First-principles data

| compound | symmetry | case | functional | remark | result |
|---|---|---|---|---|---|
| CaRh | Cmcm | - | r2SCAN | - | B<sub>0</sub> 71 GPa |
| (100) nickel orthotitanate surface | Fd-3m | - | r2SCAN+U | may be polar | E<sub>surf</sub> 2.22 J m⁻² |
| ZnV<sub>3</sub>O(PO<sub>4</sub>)<sub>3</sub> | P2<sub>1</sub> | neutral vanadium vacancy | r2SCAN+U | - | change in total cell magnetization due to one vacancy -5 μ_B |
| (110) Ba<sub>3</sub>GaO surface | Pm-3m | - | r2SCAN | - | WF 2.07 eV |
| (12-31) Y<sub>2</sub>Ni<sub>12</sub>As<sub>7</sub> surface | P-6 | no spin | r2SCAN | - | E<sub>surf</sub> 1.18 J m⁻² |
| Ag(C<sub>4</sub>H<sub>6</sub>N<sub>2</sub>S)(NO<sub>3</sub>) | P-1 | - | derived from HSE06, and from the study of self-trapping (r2SCAN+rVV10, with the carrier's self-interaction removed), with any spin-orbit correction | - | calculated bandgap with any SOC correction, minus the depth of the hole polaron level 2.39 eV |
| (11-20) CuSiAsTe surface | R3m | - | r2SCAN+rVV10 | - | E<sub>surf</sub> 0.44 J m⁻² |
| Ca<sub>4</sub>Ni<sub>3</sub>C<sub>4</sub>N | C2/m | - | r2SCAN | - | B<sub>0</sub> 89 GPa |